Q: What does r2SCAN+rVV10 on r2SCAN geometries give for (111) cleavage through a layer of substitutional Ni on Al sites in aluminium (space group #225) (1 Ni per 4 primitive in-plane unit cells (planar density 3.63 × 10¹⁴ cm⁻²), electrically neutral cell, fracture plane between layers initially 2.30 Å apart) (remark: the same calculation in r2SCAN missed its lab check)?
A: The change in relaxed ideal work of fracture per Ni atom (energy at the new surface minus that in the bulk, negative if embrittling) is 0.18 eV and the relative change in relaxed work of separation with respect to the pure crystal is 4.9 %.

Q: What does PBEsol on rescaled r2SCAN geometries give for (111) cleavage through a layer of substitutional Ni on Cu sites in copper (space group #225) (1 Ni per 4 primitive in-plane unit cells (planar density 4.52 × 10¹⁴ cm⁻²), electrically neutral cell, fracture plane between layers initially 2.06 Å apart) (remark: the same calculation in r2SCAN missed its lab check)?
A: The change in relaxed ideal work of fracture per Ni atom (energy at the new surface minus that in the bulk, negative if embrittling) is 0.26 eV and the relative change in relaxed work of separation with respect to the pure crystal is 5.8 %.